First-principles data

the RPA on a second structure type (on r2SCAN's orbitals) gives wurtzite GaAs (P63mc) a relative energy ΔE of the NaCl-type structure (RPA) of 395 meV per atom.

the RPA on a second structure type (on r2SCAN's orbitals) predicts that actinium phosphide (P6₃/mmc) has a relative energy ΔE of the NaCl-type structure (RPA) of -250 meV per atom.